Simulation summary

crystal & symmetry & case & theory & remark & lowest stable charge [e] \\
\hline
wurtzite ZnO & - & Rh incorporated on the Zn sublattice & r2SCAN with HSE06 band edges & - & 0.00 \\
CaF$_{2}$ & Fm-3m & interstitial C & DD-RSH-CAM & a lower state may be missing; this method missed its lab check & -4 \\
MgO & Fm-3m & Fe incorporated on the Mg sublattice & DFT-HSE06 & this method missed its lab check & -1 \\
molybdenite (MoS$_{2}$) & P6$_{3}$/mmc & C incorporated on the Mo sublattice & r2SCAN+rVV10 with HSE06 band edges & a charge may not be stable & -2 \\
diamond (C) & - & Cu substitutional & DD-RSH-CAM & this method missed its lab check & -2 \\
zinc-blende InAs & F-43m & interstitial B & r2SCAN+rVV10 with HSE06 band edges & a lower state may be missing; this method missed its lab check & 0.00 \\
anatase TiO2 & I41/amd & Si on O's site & r2SCAN with HSE06 band edges & a further charge may be stable & 0.00 \\
wurtzite AlN & - & Sr incorporated on the Al sublattice & DFT-HSE06 & a lower state may be missing; a further charge may be stable; not checked against measurements & -1 \\